First-principles data

## AgTlO2 [R-3m], (11-20) surface, 5.1 Å film
DFT-PBEsol results
E_vac − E_VBM: 5.34 eV

## (11-20)-oriented rhombohedral Ba2AuN surface [R-3m], d_slab = 14.0 Å
HSE12s+SOC results
E_vac − E_VBM: 2.99 eV

## Pb3S2Br2, slab model of the (001) surface, film thickness ~8 Å, plane indexed on the ordered lattice, I replacing the outermost Br atoms
hybrid DFT (HSE06) results
E_vac − E_VBM: 5.80 eV

## (100)-oriented tetragonal Na2CdSnS4 surface [I-4], d_slab = 16.1 Å
DFT-PBEsol results
E_vac − E_VBM: 6.01 eV

## WReS4, two-dimensional structure
hybrid DFT (HSE06) results
E_vac − E_VBM: 6.18 eV

## Cs2SnZn2Te4 [C2/m], (010) surface, 9.0 Å film
N12-SX results
E_vac − E_VBM: 4.07 eV

## (010)-oriented monoclinic HgSbTeI surface [Cm], d_slab = 4.2 Å
HISS results
E_vac − E_VBM: 5.75 eV

## (100)-oriented orthorhombic dicalcium plumbide surface [Pnma], d_slab = 18.4 Å
vdW-DF2 results
E_vac − E_VBM: 3.04 eV

## TlCdInBr6, (11-20) film, about 10 Å thick
DFT (r2SCAN) results
E_vac − E_VBM: 7.28 eV

## (10-10)-oriented trigonal Rb2LiCrBr6 surface [P-3m1], d_slab = 12.6 Å
DFT-PBEsol results
E_vac − E_VBM: 5.24 eV

## (100)-oriented orthorhombic KTlCu2Cl4 surface [I222], d_slab = 11.0 Å
N12 results
E_vac − E_VBM: 5.84 eV

## monoclinic PdTeI2 [P21/m], two-dimensional structure, 1 ML
optB88-vdW results
E_vac − E_VBM: 5.85 eV